Q: What does LAK on r²SCAN geometries give for an In atom (bonded to 5 O; 3.66 Å from the defect) at interstitial H (charge +1; as a hydroxyl; nearest metals Ga at 2.5 Å, Zn at 2.5 Å, Zn at 2.5 Å, Zn at 2.6 Å and Ga at 3.0 Å) in a-InGaZnO₄ (remark: such values missed their lab check, which had only other elements; a learned potential made the glass)?
A: The ¹¹⁵In C_Q is 211 MHz.